Compound  System  Functional  Remark  Result
amorphous HfO2  B on Hf's site, mean over sites  r2SCAN meta-GGA  the same calculation in HSE06 failed its lab check; a learned potential made the glass  transition level ε(-1/0) measured from the VBM 0.44 eV
a-O0.6667Zr0.3333  Mg dopant on a Zr site, average over sites  HSE06 hybrid DFT  this method failed its lab check; a learned potential made the glass  transition level ε(-1/0) measured from the VBM 2.02 eV; transition level ε(-1/0) measured down from the CBM 3.19 eV; transition level ε(-2/-1) measured from the VBM 1.08 eV; transition level ε(-2/-1) measured down from the CBM 4.13 eV; transition level ε(-2/0) measured from the VBM 1.55 eV; transition level ε(-2/0) measured down from the CBM 3.66 eV
a-O0.7143Ta0.2857  Br in an interstitial position, average over sites  r2SCAN meta-GGA  the same calculation in HSE06 failed its lab check; a learned potential made the glass  transition level ε(0/+1) measured from the VBM 1.90 eV; transition level ε(-1/0) measured from the VBM 1.20 eV; transition level ε(-1/+1) measured from the VBM 1.55 eV
a-O0.6667Si0.3333  Tl dopant on a Si site, average over sites  r2SCAN meta-GGA  the same calculation in HSE06 failed its lab check; a learned potential made the glass  transition level ε(-1/0) measured from the VBM 1.31 eV; transition level ε(-2/-1) measured from the VBM 5.40 eV
amorphous MgAl2O4  Nb on Al's site, mean over sites  HSE06 hybrid DFT  this method failed its lab check; a learned potential made the glass  transition level ε(+1/+2) measured from the VBM 3.06 eV; transition level ε(+1/+2) measured down from the CBM 2.12 eV; transition level ε(0/+1) measured from the VBM 3.98 eV; transition level ε(0/+1) measured down from the CBM 1.19 eV; transition level ε(-1/0) measured from the VBM 4.75 eV; transition level ε(-1/0) measured down from the CBM 0.43 eV
a-N-Si (42.9 at.% Si, balance N)  Cu in an interstitial position, average over sites  HSE06 hybrid DFT  this method failed its lab check in oxides; a learned potential made the glass  transition level ε(0/+1) measured from the VBM 2.76 eV; transition level ε(0/+1) measured down from the CBM 1.45 eV; transition level ε(-1/0) measured from the VBM 2.44 eV; transition level ε(-1/0) measured down from the CBM 1.77 eV; transition level ε(-1/+1) measured from the VBM 2.60 eV; transition level ε(-1/+1) measured down from the CBM 1.61 eV
a-Al0.4286O0.4286N0.1429  Li in an interstitial position, average over sites  HSE06 hybrid DFT  this method failed its lab check in oxides; a learned potential made the glass; often metastable; the carrier often lies away from the defect  transition level ε(0/+1) measured from the VBM 4.55 eV; transition level ε(0/+1) measured down from the CBM 0.02 eV
a-O0.6667Ti0.3333  N in an interstitial position, average over sites  HSE06 hybrid DFT  this method failed its lab check; a learned potential made the glass  transition level ε(0/+1) measured from the VBM 2.35 eV; transition level ε(0/+1) measured down from the CBM 1.90 eV; transition level ε(-1/0) measured from the VBM 2.92 eV; transition level ε(-1/0) measured down from the CBM 1.32 eV; transition level ε(-2/-1) measured from the VBM 3.77 eV; transition level ε(-2/-1) measured down from the CBM 0.47 eV
a-O0.7143Nb0.2857  Pb dopant on a Nb site, average over sites  r2SCAN meta-GGA  the same calculation in HSE06 failed its lab check; a learned potential made the glass  transition level ε(-1/0) measured from the VBM 0.48 eV; transition level ε(-2/-1) measured from the VBM 1.93 eV; transition level ε(-3/-2) measured from the VBM 1.28 eV; transition level ε(-3/-1) measured from the VBM 1.61 eV; transition level ε(-3/0) measured from the VBM 1.23 eV
a-Si0.4N0.4O0.2  K in an interstitial position, average over sites  HSE06 hybrid DFT  this method failed its lab check in oxides; a learned potential made the glass; the carrier often lies away from the defect  transition level ε(0/+1) measured from the VBM 3.59 eV; transition level ε(0/+1) measured down from the CBM 1.09 eV
a-O0.6667Ge0.3333  O interstitial, average over sites  HSE06 hybrid DFT  this method failed its lab check; a learned potential made the glass  transition level ε(0/+1) measured from the VBM 1.59 eV; transition level ε(0/+1) measured down from the CBM 3.64 eV; transition level ε(-1/0) measured from the VBM 3.71 eV; transition level ε(-1/0) measured down from the CBM 1.51 eV; transition level ε(-2/-1) measured from the VBM 3.00 eV; transition level ε(-2/-1) measured down from the CBM 2.23 eV
a-O0.625Al0.25Hf0.125  Bi dopant on an Al site, average over sites  HSE06 hybrid DFT  this method failed its lab check; a learned potential made the glass  transition level ε(+1/+2) measured from the VBM 1.73 eV; transition level ε(+1/+2) measured down from the CBM 4.00 eV; transition level ε(0/+1) measured from the VBM 1.62 eV; transition level ε(0/+1) measured down from the CBM 4.11 eV; transition level ε(-1/0) measured from the VBM 4.57 eV; transition level ε(-1/0) measured down from the CBM 1.16 eV